Simulation summary

HSE06+D3(BJ) gives a freestanding sheet of BiSF (Pnma, no. 62) (thickness of 3 layers) a calculated direct gap E_g,dir of 2.697 eV.
LDA predicts that the AgBiF4(100) surface (I41md, no. 109) (11.5 Å thick layer) has a calculated direct gap E_g,dir of 1.890 eV.